Calculated properties

Q: What does binary-encounter-Bethe (BEB) theory on Hartree-Fock orbitals with an ωB97M-V threshold give for gaseous SiMe3(NHSiMe3) (name: hexamethyldisilazane (HMDS)) (remark: not checked against measurements)?
A: The rate coefficient for ionization by electron impact (Maxwell–Boltzmann distribution, k_BT_e = 2 eV) is 4.9e-16 m³/s, the rate coefficient for ionization by electron impact (Maxwell–Boltzmann distribution, k_BT_e = 3 eV) is 4.3e-15 m³/s, the rate coefficient for ionization by electron impact (Maxwell–Boltzmann distribution, k_BT_e = 5 eV) is 3e-14 m³/s and the rate coefficient for ionization by electron impact (Maxwell–Boltzmann distribution, k_BT_e = 10 eV) is 1.7e-13 m³/s.

Task: estimate the binary-encounter-Bethe (BEB) theory on Hartree-Fock orbitals with an ωB97M-V threshold result for gaseous Mo(CO)5(PMe3) (name: pentacarbonyl(trimethylphosphine)molybdenum) (remark: not checked against measurements; Hartree-Fock's electronic state may differ from DFT's).
Answer: rate coefficient for ionization by electron impact (Maxwell–Boltzmann distribution, k_BT_e = 2 eV) 1.4e-15 m³/s, rate coefficient for ionization by electron impact (Maxwell–Boltzmann distribution, k_BT_e = 3 eV) 7.9e-15 m³/s, rate coefficient for ionization by electron impact (Maxwell–Boltzmann distribution, k_BT_e = 5 eV) 4e-14 m³/s and rate coefficient for ionization by electron impact (Maxwell–Boltzmann distribution, k_BT_e = 10 eV) 1.9e-13 m³/s

Q: What does binary-encounter-Bethe (BEB) theory on Hartree-Fock orbitals with an ωB97M-V threshold give for gaseous Ta(NtBu)(NEt2) (name: (tert-butylimido)(diethylamido)tantalum) (remark: not checked against measurements; Hartree-Fock's electronic state may differ from DFT's)?
A: The rate coefficient for ionization by electron impact (Maxwell–Boltzmann distribution, k_BT_e = 2 eV) is 2e-15 m³/s, the rate coefficient for ionization by electron impact (Maxwell–Boltzmann distribution, k_BT_e = 3 eV) is 1e-14 m³/s, the rate coefficient for ionization by electron impact (Maxwell–Boltzmann distribution, k_BT_e = 5 eV) is 4.9e-14 m³/s and the rate coefficient for ionization by electron impact (Maxwell–Boltzmann distribution, k_BT_e = 10 eV) is 2.2e-13 m³/s.

Task: estimate the binary-encounter-Bethe (BEB) theory on Hartree-Fock orbitals with an ωB97M-V threshold result for gaseous AlH2(OEt) (name: ethoxodihydridoaluminium) (remark: not checked against measurements).
Answer: rate coefficient for ionization by electron impact (Maxwell–Boltzmann distribution, k_BT_e = 2 eV) 1.8e-16 m³/s, rate coefficient for ionization by electron impact (Maxwell–Boltzmann distribution, k_BT_e = 3 eV) 1.7e-15 m³/s, rate coefficient for ionization by electron impact (Maxwell–Boltzmann distribution, k_BT_e = 5 eV) 1.2e-14 m³/s and rate coefficient for ionization by electron impact (Maxwell–Boltzmann distribution, k_BT_e = 10 eV) 6.9e-14 m³/s

Q: What does binary-encounter-Bethe (BEB) theory on Hartree-Fock orbitals with an ωB97M-V threshold give for gaseous Zr(SH)2 (name: bis(sulfanyl)zirconium) (remark: not checked against measurements; Hartree-Fock's electronic state may differ from DFT's; a ground state's spin is unsure)?
A: The rate coefficient for ionization by electron impact (Maxwell–Boltzmann distribution, k_BT_e = 2 eV) is 1.1e-15 m³/s, the rate coefficient for ionization by electron impact (Maxwell–Boltzmann distribution, k_BT_e = 3 eV) is 6.3e-15 m³/s, the rate coefficient for ionization by electron impact (Maxwell–Boltzmann distribution, k_BT_e = 5 eV) is 3e-14 m³/s and the rate coefficient for ionization by electron impact (Maxwell–Boltzmann distribution, k_BT_e = 10 eV) is 1.2e-13 m³/s.

Q: What does binary-encounter-Bethe (BEB) theory on Hartree-Fock orbitals with an ωB97M-V threshold give for gaseous B2H6 (name: diborane) (remark: not checked against measurements)?
A: The rate coefficient for ionization by electron impact (Maxwell–Boltzmann distribution, k_BT_e = 2 eV) is 6.2e-17 m³/s, the rate coefficient for ionization by electron impact (Maxwell–Boltzmann distribution, k_BT_e = 3 eV) is 7.4e-16 m³/s, the rate coefficient for ionization by electron impact (Maxwell–Boltzmann distribution, k_BT_e = 5 eV) is 6.3e-15 m³/s and the rate coefficient for ionization by electron impact (Maxwell–Boltzmann distribution, k_BT_e = 10 eV) is 3.8e-14 m³/s.

Q: What does binary-encounter-Bethe (BEB) theory on Hartree-Fock orbitals with an ωB97M-V threshold give for gaseous As(CF3)3 (name: tris(trifluoromethyl)arsine) (remark: not checked against measurements)?
A: The rate coefficient for ionization by electron impact (Maxwell–Boltzmann distribution, k_BT_e = 2 eV) is 6.5e-17 m³/s, the rate coefficient for ionization by electron impact (Maxwell–Boltzmann distribution, k_BT_e = 3 eV) is 7.2e-16 m³/s, the rate coefficient for ionization by electron impact (Maxwell–Boltzmann distribution, k_BT_e = 5 eV) is 6.8e-15 m³/s and the rate coefficient for ionization by electron impact (Maxwell–Boltzmann distribution, k_BT_e = 10 eV) is 5.4e-14 m³/s.

Q: What does binary-encounter-Bethe (BEB) theory on Hartree-Fock orbitals with an ωB97M-V threshold give for gaseous ZrCl3(OCH2CF3) (name: trichloro(2,2,2-trifluoroethoxo)zirconium) (remark: not checked against measurements; Hartree-Fock's electronic state may differ from DFT's)?
A: The rate coefficient for ionization by electron impact (Maxwell–Boltzmann distribution, k_BT_e = 2 eV) is 1.6e-16 m³/s, the rate coefficient for ionization by electron impact (Maxwell–Boltzmann distribution, k_BT_e = 3 eV) is 1.9e-15 m³/s, the rate coefficient for ionization by electron impact (Maxwell–Boltzmann distribution, k_BT_e = 5 eV) is 1.7e-14 m³/s and the rate coefficient for ionization by electron impact (Maxwell–Boltzmann distribution, k_BT_e = 10 eV) is 1.1e-13 m³/s.

Task: estimate the binary-encounter-Bethe (BEB) theory on Hartree-Fock orbitals with an ωB97M-V threshold result for gaseous ZrI4 (name: zirconium tetraiodide) (remark: not checked against measurements; Hartree-Fock's electronic state may differ from DFT's).
Answer: rate coefficient for ionization by electron impact (Maxwell–Boltzmann distribution, k_BT_e = 2 eV) 1.2e-15 m³/s, rate coefficient for ionization by electron impact (Maxwell–Boltzmann distribution, k_BT_e = 3 eV) 8.7e-15 m³/s, rate coefficient for ionization by electron impact (Maxwell–Boltzmann distribution, k_BT_e = 5 eV) 5e-14 m³/s and rate coefficient for ionization by electron impact (Maxwell–Boltzmann distribution, k_BT_e = 10 eV) 2.2e-13 m³/s

Task: estimate the binary-encounter-Bethe (BEB) theory on Hartree-Fock orbitals with an ωB97M-V threshold result for gaseous BMe2(AsH3) (name: (arsine)dimethylboron) (remark: not checked against measurements).
Answer: rate coefficient for ionization by electron impact (Maxwell–Boltzmann distribution, k_BT_e = 2 eV) 1.7e-15 m³/s, rate coefficient for ionization by electron impact (Maxwell–Boltzmann distribution, k_BT_e = 3 eV) 6.9e-15 m³/s, rate coefficient for ionization by electron impact (Maxwell–Boltzmann distribution, k_BT_e = 5 eV) 2.8e-14 m³/s and rate coefficient for ionization by electron impact (Maxwell–Boltzmann distribution, k_BT_e = 10 eV) 1.1e-13 m³/s

Task: estimate the binary-encounter-Bethe (BEB) theory on Hartree-Fock orbitals with an ωB97M-V threshold result for gaseous Ru(acac) (name: (acetylacetonato)ruthenium) (remark: not checked against measurements; Hartree-Fock's electronic state may differ from DFT's; a ground state's spin is unsure).
Answer: rate coefficient for ionization by electron impact (Maxwell–Boltzmann distribution, k_BT_e = 2 eV) 1.2e-15 m³/s, rate coefficient for ionization by electron impact (Maxwell–Boltzmann distribution, k_BT_e = 3 eV) 6.5e-15 m³/s, rate coefficient for ionization by electron impact (Maxwell–Boltzmann distribution, k_BT_e = 5 eV) 3.3e-14 m³/s and rate coefficient for ionization by electron impact (Maxwell–Boltzmann distribution, k_BT_e = 10 eV) 1.5e-13 m³/s

Q: What does binary-encounter-Bethe (BEB) theory on Hartree-Fock orbitals with an ωB97M-V threshold give for gaseous CHCl2I (name: dichloroiodomethane) (remark: not checked against measurements)?
A: The rate coefficient for ionization by electron impact (Maxwell–Boltzmann distribution, k_BT_e = 2 eV) is 4.1e-16 m³/s, the rate coefficient for ionization by electron impact (Maxwell–Boltzmann distribution, k_BT_e = 3 eV) is 3.3e-15 m³/s, the rate coefficient for ionization by electron impact (Maxwell–Boltzmann distribution, k_BT_e = 5 eV) is 2e-14 m³/s and the rate coefficient for ionization by electron impact (Maxwell–Boltzmann distribution, k_BT_e = 10 eV) is 1e-13 m³/s.

Q: What does binary-encounter-Bethe (BEB) theory on Hartree-Fock orbitals with an ωB97M-V threshold give for gaseous MoO2Cl(NMe2) (name: chloro(dimethylamido)dioxomolybdenum) (remark: not checked against measurements; Hartree-Fock's electronic state may differ from DFT's)?
A: The rate coefficient for ionization by electron impact (Maxwell–Boltzmann distribution, k_BT_e = 2 eV) is 2.1e-16 m³/s, the rate coefficient for ionization by electron impact (Maxwell–Boltzmann distribution, k_BT_e = 3 eV) is 2e-15 m³/s, the rate coefficient for ionization by electron impact (Maxwell–Boltzmann distribution, k_BT_e = 5 eV) is 1.5e-14 m³/s and the rate coefficient for ionization by electron impact (Maxwell–Boltzmann distribution, k_BT_e = 10 eV) is 9.2e-14 m³/s.

Q: What does binary-encounter-Bethe (BEB) theory on Hartree-Fock orbitals with an ωB97M-V threshold give for gaseous CdMe2 (name: dimethylcadmium) (remark: not checked against measurements; its ionization threshold is unsure)?
A: The rate coefficient for ionization by electron impact (Maxwell–Boltzmann distribution, k_BT_e = 2 eV) is 3.2e-16 m³/s, the rate coefficient for ionization by electron impact (Maxwell–Boltzmann distribution, k_BT_e = 3 eV) is 2.4e-15 m³/s, the rate coefficient for ionization by electron impact (Maxwell–Boltzmann distribution, k_BT_e = 5 eV) is 1.5e-14 m³/s and the rate coefficient for ionization by electron impact (Maxwell–Boltzmann distribution, k_BT_e = 10 eV) is 7.4e-14 m³/s.

Q: What does binary-encounter-Bethe (BEB) theory on Hartree-Fock orbitals with an ωB97M-V threshold give for gaseous SnEtCl (name: chloro(ethyl)tin) (remark: not checked against measurements)?
A: The rate coefficient for ionization by electron impact (Maxwell–Boltzmann distribution, k_BT_e = 2 eV) is 5.7e-16 m³/s, the rate coefficient for ionization by electron impact (Maxwell–Boltzmann distribution, k_BT_e = 3 eV) is 3.9e-15 m³/s, the rate coefficient for ionization by electron impact (Maxwell–Boltzmann distribution, k_BT_e = 5 eV) is 2.2e-14 m³/s and the rate coefficient for ionization by electron impact (Maxwell–Boltzmann distribution, k_BT_e = 10 eV) is 1e-13 m³/s.

Task: estimate the binary-encounter-Bethe (BEB) theory on Hartree-Fock orbitals with an ωB97M-V threshold result for gaseous GeHEt3 (name: triethylgermane) (remark: not checked against measurements).
Answer: rate coefficient for ionization by electron impact (Maxwell–Boltzmann distribution, k_BT_e = 2 eV) 4.8e-16 m³/s, rate coefficient for ionization by electron impact (Maxwell–Boltzmann distribution, k_BT_e = 3 eV) 4e-15 m³/s, rate coefficient for ionization by electron impact (Maxwell–Boltzmann distribution, k_BT_e = 5 eV) 2.7e-14 m³/s and rate coefficient for ionization by electron impact (Maxwell–Boltzmann distribution, k_BT_e = 10 eV) 1.4e-13 m³/s